Rb3LuBrCl5 (P1) by DFT (PBEsol) => shear modulus (Hill average) 5.19 GPa, Young's modulus (Hill average) 13.82 GPa, highest zone-centre vibration of the computed cell 263.5 cm⁻¹, energy of mixing from Rb3LuCl6 and Rb3LuBr6 in the R-3 structure -1.535 meV/atom, Poisson's ratio (Hill average) 0.331, longitudinal speed of sound in a polycrystal 2.486 km/s
intermetallic Cs4Au3Ag (Pmm2) by DFT (PBEsol) => shear modulus (Hill average) 6.37 GPa, Young's modulus (Hill average) 16.55 GPa, Poisson's ratio (Hill average) 0.299, longitudinal speed of sound in a polycrystal 1.833 km/s, transverse speed of sound in a polycrystal 0.982 km/s, elastic Debye temperature 96.57 K
TaNb3Mo4 (Pmmm) by PET-OMat-S (machine-learned potential) => shear modulus (Hill average) 56.47 GPa, Young's modulus (Hill average) 155.7 GPa, Poisson's ratio (Hill average) 0.379, longitudinal speed of sound in a polycrystal 5.287 km/s, transverse speed of sound in a polycrystal 2.335 km/s, elastic Debye temperature 305.8 K
CaSnSe2 (P4/mmm) by PET-MAD-S 1.6 (machine-learned potential) => shear modulus (Hill average) 29.36 GPa, Young's modulus (Hill average) 74.20 GPa, elastic constant C11 90.16 GPa, elastic constant C12 45.86 GPa, elastic constant C13 20.62 GPa, elastic constant C33 116.5 GPa
SiSbH (P3m1) by SevenNet-0+D3(BJ) (machine-learned potential) => shear modulus (Hill average) 9.35 GPa, Young's modulus (Hill average) 25.07 GPa, elastic constant C11 55.50 GPa, elastic constant C12 27.22 GPa, elastic constant C13 17.90 GPa, elastic constant C33 25.22 GPa
Li3Bi (Immm) by PET-OMAD-S (machine-learned potential) => shear modulus (Hill average) 19.17 GPa, Young's modulus (Hill average) 46.72 GPa, highest zone-centre vibration of the computed cell 373.2 cm⁻¹, Poisson's ratio (Hill average) 0.219, longitudinal speed of sound in a polycrystal 3.203 km/s, transverse speed of sound in a polycrystal 1.922 km/s
intermetallic Ag2Cu3 (R-3m) by EAM (force field) => shear modulus (Hill average) 32.43 GPa, Young's modulus (Hill average) 88.73 GPa, elastic constant C11 186.0 GPa, elastic constant C12 106.3 GPa, elastic constant C13 76.15 GPa, elastic constant C33 139.6 GPa
Mg2Ge3O8 (C2/m) by rigid-ion Morse (force field) => shear modulus (Hill average) 58.65 GPa, Young's modulus (Hill average) 156.8 GPa, Poisson's ratio (Hill average) 0.337, longitudinal speed of sound in a polycrystal 7.066 km/s, transverse speed of sound in a polycrystal 3.505 km/s, elastic Debye temperature 533.9 K
PbSnSTe (P2_1/m) by DFT (PBEsol) => shear modulus (Hill average) 28.29 GPa, Young's modulus (Hill average) 71.20 GPa, Poisson's ratio (Hill average) 0.258, longitudinal speed of sound in a polycrystal 3.486 km/s, transverse speed of sound in a polycrystal 1.990 km/s, elastic Debye temperature 216.3 K
ScYPtGa (Amm2) by PET-OMAD-S (machine-learned potential) => shear modulus (Hill average) 28.15 GPa, Young's modulus (Hill average) 75.70 GPa, Poisson's ratio (Hill average) 0.345, longitudinal speed of sound in a polycrystal 3.833 km/s, transverse speed of sound in a polycrystal 1.865 km/s, elastic Debye temperature 228.1 K
Cd2Zn2S3Te (R3m) by DFT (PBEsol) => shear modulus (Hill average) 18.24 GPa, Young's modulus (Hill average) 49.58 GPa, elastic constant C11 85.60 GPa, elastic constant C12 42.84 GPa, elastic constant C13 40.07 GPa, elastic constant C33 114.0 GPa
CsMg4PAs2 (P4/mmm) by PET-MAD-S 1.6+D3(BJ) (machine-learned potential) => shear modulus (Hill average) 25.29 GPa, Young's modulus (Hill average) 60.14 GPa, elastic constant C11 89.69 GPa, elastic constant C12 15.42 GPa, elastic constant C13 10.99 GPa, elastic constant C33 48.71 GPa
titanium tantalum nitride TiTaN2 (P-3m1) by PET-OMAD-S (machine-learned potential) => shear modulus (Hill average) 165.7 GPa, Young's modulus (Hill average) 416.5 GPa, elastic constant C11 468.6 GPa, elastic constant C12 145.6 GPa, elastic constant C13 188.6 GPa, elastic constant C33 617.6 GPa
BaCaBiBr (R-3m) by PET-MAD-S 1.6 (machine-learned potential) => shear modulus (Hill average) 13.59 GPa, Young's modulus (Hill average) 34.90 GPa, elastic constant C11 44.00 GPa, elastic constant C12 22.29 GPa, elastic constant C13 18.50 GPa, elastic constant C33 37.61 GPa
GaAlSb2 (R3m) by PET-OMAD-S (machine-learned potential) => shear modulus (Hill average) 27.73 GPa, Young's modulus (Hill average) 69.76 GPa, energy relative to the P-4m2 structure -0.54 meV/atom, Poisson's ratio (Hill average) 0.258, Vickers hardness (empirical estimate) 4.187 GPa, longitudinal speed of sound in a polycrystal 4.165 km/s [observed: Al0.5Ga0.5Sb (alloy, F-43m): Knoop hardness 335 kgf/mm² (polycrystal)]
Hf2TiInC (P4/mmm) by PET-OMat-S (machine-learned potential) => shear modulus (Hill average) 77.32 GPa, Young's modulus (Hill average) 196.4 GPa, elastic constant C11 269.6 GPa, elastic constant C12 81.56 GPa, elastic constant C13 79.83 GPa, elastic constant C33 258.6 GPa
niobium vanadium germanide NbV4Ge (Cmmm) by PET-MAD-S 1.6 (machine-learned potential) => shear modulus (Hill average) 52.16 GPa, Young's modulus (Hill average) 142.6 GPa, highest zone-centre vibration of the computed cell 294.7 cm⁻¹, energy of mixing from V5Ge and Nb5Ge in the Cmmm structure 57.71 meV/atom, Poisson's ratio (Hill average) 0.367, longitudinal speed of sound in a polycrystal 5.909 km/s
intermetallic Ta4W5 (P-3m1) by EAM (force field) => shear modulus (Hill average) 109.9 GPa, Young's modulus (Hill average) 287.4 GPa, elastic constant C11 405.7 GPa, elastic constant C12 178.6 GPa, elastic constant C13 165.0 GPa, elastic constant C33 409.4 GPa
AuBGeO4 (I-4) by MACE-MPA-0+D3(BJ) (machine-learned potential) => shear modulus (Hill average) 39.29 GPa, Young's modulus (Hill average) 107.9 GPa, elastic constant C11 217.9 GPa, elastic constant C12 106.2 GPa, elastic constant C13 115.4 GPa, elastic constant C33 171.1 GPa
Cd5SSe3Te (R3m) by SevenNet-l3i5 (machine-learned potential) => shear modulus (Hill average) 18.89 GPa, Young's modulus (Hill average) 51.32 GPa, elastic constant C11 83.38 GPa, elastic constant C12 51.18 GPa, elastic constant C13 45.11 GPa, elastic constant C33 92.33 GPa
intermetallic CaNb2Pt2 (I4/mmm) by PET-OMat-S (machine-learned potential) => shear modulus (Hill average) 9.02 GPa, Young's modulus (Hill average) 26.28 GPa, elastic constant C11 101.2 GPa, elastic constant C12 99.82 GPa, elastic constant C13 125.4 GPa, elastic constant C33 180.1 GPa
BiSbSe2Te (P2_1/m) by rVV10 => shear modulus (Hill average) 20.28 GPa, Young's modulus (Hill average) 51.01 GPa, Poisson's ratio (Hill average) 0.257
Sc4Y3N7 (Immm) by DFT (PBEsol) => shear modulus (Hill average) 141.3 GPa, Young's modulus (Hill average) 339.9 GPa, Poisson's ratio (Hill average) 0.203, longitudinal speed of sound in a polycrystal 8.573 km/s, transverse speed of sound in a polycrystal 5.236 km/s, elastic Debye temperature 741.1 K
scandium indium aluminum nitride Sc3InAl2N6 (P-3m1) by PET-OMAD-S (machine-learned potential) => shear modulus (Hill average) 127.8 GPa, Young's modulus (Hill average) 320.3 GPa, elastic constant C11 412.7 GPa, elastic constant C12 133.9 GPa, elastic constant C13 102.1 GPa, elastic constant C33 447.7 GPa
intermetallic ZrZnGa2 (P4/mmm) by SevenNet-l3i5 (machine-learned potential) => shear modulus (Hill average) 24.32 GPa, Young's modulus (Hill average) 67.50 GPa, elastic constant C11 122.1 GPa, elastic constant C12 85.56 GPa, elastic constant C13 84.83 GPa, elastic constant C33 149.6 GPa
rubidium sodium cadmium fluoride Rb2NaCdF6 (Fm-3m) by DFT (PBEsol) => shear modulus (Hill average) 17.70 GPa, Young's modulus (Hill average) 46.03 GPa, elastic constant C11 70.82 GPa, elastic constant C12 22.24 GPa, elastic constant C44 14.29 GPa, Poisson's ratio (Hill average) 0.300
K3LuNb2O8 (P-3m1) by DFT (PBEsol) => shear modulus (Hill average) 24.15 GPa, Young's modulus (Hill average) 61.30 GPa, elastic constant C11 98.12 GPa, elastic constant C12 28.30 GPa, elastic constant C13 13.00 GPa
intermetallic Mg3Ir2Cu (Cmmm) by PET-OMat-S (machine-learned potential) => shear modulus (Hill average) 56.27 GPa, Young's modulus (Hill average) 145.5 GPa, Poisson's ratio (Hill average) 0.293, longitudinal speed of sound in a polycrystal 4.500 km/s, transverse speed of sound in a polycrystal 2.435 km/s, elastic Debye temperature 326.7 K
beryllium magnesium selenide BeMgSe2 (P-4m2) by MACE-MPA-0 (machine-learned potential) => shear modulus (Hill average) 26.99 GPa, Young's modulus (Hill average) 70.13 GPa, elastic constant C11 102.2 GPa, elastic constant C12 21.03 GPa, elastic constant C13 45.86 GPa, elastic constant C33 96.35 GPa
Cd5ZnS5Se (P3m1) by PET-MAD-S 1.6 (machine-learned potential) => shear modulus (Hill average) 16.92 GPa, Young's modulus (Hill average) 46.45 GPa, elastic constant C11 83.88 GPa, elastic constant C12 50.80 GPa, elastic constant C13 44.69 GPa, elastic constant C33 97.94 GPa
Sc2Si2Se7 (C2/m) by DFT (PBEsol) => shear modulus (Hill average) 22.43 GPa, Young's modulus (Hill average) 58.38 GPa, Poisson's ratio (Hill average) 0.301, longitudinal speed of sound in a polycrystal 4.353 km/s, transverse speed of sound in a polycrystal 2.321 km/s
In3B2As5 (R3m) by SevenNet-l3i5 (machine-learned potential) => shear modulus (Hill average) 10.42 GPa, Young's modulus (Hill average) 29.22 GPa, elastic constant C11 54.39 GPa, elastic constant C12 45.73 GPa, elastic constant C13 33.21 GPa, elastic constant C33 133.6 GPa